Computed values

Within DD-r2SCAN, Ru at an interstitial site in monoclinic HfO2 (P21/c) (total magnetic moment 1 μB for q = +3 and 2 μB for q = +2) (remark: a lower electronic state was found; the spin is unsure; such values missed their lab check) is found to have a relaxation energy in charge state +3, from the equilibrium geometry of charge state +2 of 1.32 eV, an electron–phonon coupling strength (Huang–Rhys factor) in charge state +3, from the geometry of charge state +2 of 37, a ħω_eff, charge state q = +3, along the +3/+2 configuration coordinate of 31 meV, a relaxation energy in charge state +2, from the equilibrium geometry of charge state +3 of 2.27 eV, an electron–phonon coupling strength (Huang–Rhys factor) in charge state +2, from the geometry of charge state +3 of 56 and a ħω_eff, charge state q = +2, along the +3/+2 configuration coordinate of 38 meV.

Interstitial Ir in alpha-quartz SiO2 (P3221) (net spin 2 μB at charge +1 and 1 μB at charge 0, in a metastable form at charge +1) was studied in r²SCAN (remark: such values missed their lab check), where its relaxation energy in charge state +1, from the equilibrium geometry of charge state 0 equals 1.60 eV, its electron–phonon coupling strength (Huang–Rhys factor) in charge state +1, from the geometry of charge state 0 equals 65, its ħω_eff, charge state q = +1, along the +1/0 configuration coordinate equals 20 meV, its relaxation energy in charge state 0, from the equilibrium geometry of charge state +1 equals 1.97 eV, its electron–phonon coupling strength (Huang–Rhys factor) in charge state 0, from the geometry of charge state +1 equals 78 and its ħω_eff, charge state q = 0, along the +1/0 configuration coordinate equals 22 meV.

C at an interstitial site in β-Si3N4 (P63/m) (N↑ − N↓ equivalent to 1 μB at q = +1 and 2 μB at q = 0, higher-lying local minimum at q = +1) was studied in DD-r2SCAN (remark: from an extrapolated curve; such values missed their lab check), where its relaxation energy in charge state +1, from the equilibrium geometry of charge state 0 equals 1.91 eV.

Within HISS, Sc at an interstitial site in diamond cubic Si (total magnetic moment 0 μB for q = +3 and 1 μB for q = +2) (remark: such values missed their lab check) is found to have a relaxation energy in charge state +3, from the equilibrium geometry of charge state +2 of 0.06 eV, an electron–phonon coupling strength (Huang–Rhys factor) in charge state +3, from the geometry of charge state +2 of 2.0, a ħω_eff, charge state q = +3, along the +3/+2 configuration coordinate of 31 meV, a relaxation energy in charge state +2, from the equilibrium geometry of charge state +3 of 0.06 eV, an electron–phonon coupling strength (Huang–Rhys factor) in charge state +2, from the geometry of charge state +3 of 2.0 and a ħω_eff, charge state q = +2, along the +3/+2 configuration coordinate of 31 meV.

Within DD-r2SCAN, a substitutional Sr impurity at the Ga site in wurtzite GaN (total magnetic moment 1 μB for q = 0 and 0 μB for q = -1) (remark: such values missed their lab check) is found to have a relaxation energy in charge state 0, from the equilibrium geometry of charge state -1 of 0.61 eV, an electron–phonon coupling strength (Huang–Rhys factor) in charge state 0, from the geometry of charge state -1 of 19, a ħω_eff, charge state q = 0, along the 0/-1 configuration coordinate of 27 meV, a relaxation energy in charge state -1, from the equilibrium geometry of charge state 0 of 0.69 eV, an electron–phonon coupling strength (Huang–Rhys factor) in charge state -1, from the geometry of charge state 0 of 20 and a ħω_eff, charge state q = -1, along the 0/-1 configuration coordinate of 29 meV.

A carbon divacancy in 4H-SiC (C_k–C_k site pair, M(q = +1) = 1 μ_B, M(q = 0) = 0 μ_B) was studied in DD-r2SCAN (remark: such values missed their lab check), where its relaxation energy in charge state +1, from the equilibrium geometry of charge state 0 equals 0.50 eV, its electron–phonon coupling strength (Huang–Rhys factor) in charge state +1, from the geometry of charge state 0 equals 9.9, its ħω_eff, charge state q = +1, along the +1/0 configuration coordinate equals 45 meV, its relaxation energy in charge state 0, from the equilibrium geometry of charge state +1 equals 0.54 eV, its electron–phonon coupling strength (Huang–Rhys factor) in charge state 0, from the geometry of charge state +1 equals 9.7 and its ħω_eff, charge state q = 0, along the +1/0 configuration coordinate equals 51 meV.

Within HSE06, an O monovacancy complexed with a substitutional Hf impurity at the In site in InGaZnO4 (P2/m) (ordered cations, In site: 6 O, ⟨d⟩ = 2.19 Å, O site: 1 Ga + 3 In, ⟨d⟩ = 2.15 Å, M = 1 μB (q = +2) and 0 μB (q = +1), metastable state for q = +1) (remark: one charge is never the lowest (negative U); the pair isn't bound at some charges; such values missed their lab check) is found to have a relaxation energy in charge state +2, from the equilibrium geometry of charge state +1 of 1.09 eV, an electron–phonon coupling strength (Huang–Rhys factor) in charge state +2, from the geometry of charge state +1 of 51, a ħω_eff, charge state q = +2, along the +2/+1 configuration coordinate of 17 meV, a ħω_eff, charge state q = +1, along the +2/+1 configuration coordinate of 19 meV and an emission bandwidth at 0 K for hole capture by a center of charge +1 of 0.45 eV.

A substitutional Si impurity at the Al site in w-AlN (total magnetic moment 1 μB for q = 0 and 0 μB for q = -1) was studied in DD-r2SCAN (remark: one charge is never the lowest (negative U); a lower electronic state was found; such values missed their lab check), where its relaxation energy in charge state 0, from the equilibrium geometry of charge state -1 equals 1.98 eV, its electron–phonon coupling strength (Huang–Rhys factor) in charge state 0, from the geometry of charge state -1 equals 34, its ħω_eff, charge state q = 0, along the 0/-1 configuration coordinate equals 55 meV, its relaxation energy in charge state -1, from the equilibrium geometry of charge state 0 equals 1.44 eV, its electron–phonon coupling strength (Huang–Rhys factor) in charge state -1, from the geometry of charge state 0 equals 28 and its ħω_eff, charge state q = -1, along the 0/-1 configuration coordinate equals 47 meV.

C at an interstitial site in α-Al2O3 (R-3c) (N↑ − N↓ equivalent to 0 μB at q = +4 and 1 μB at q = +3, higher-lying local minimum at q = +4) was studied in r²SCAN (remark: the same atoms are lower as another defect; an unsure charge correction; such values missed their lab check), where its relaxation energy in charge state +4, from the equilibrium geometry of charge state +3 equals 1.83 eV, its electron–phonon coupling strength (Huang–Rhys factor) in charge state +4, from the geometry of charge state +3 equals 25, its ħω_eff, charge state q = +4, along the +4/+3 configuration coordinate equals 67 meV, its relaxation energy in charge state +3, from the equilibrium geometry of charge state +4 equals 2.32 eV, its electron–phonon coupling strength (Huang–Rhys factor) in charge state +3, from the geometry of charge state +4 equals 29 and its ħω_eff, charge state q = +3, along the +4/+3 configuration coordinate equals 76 meV.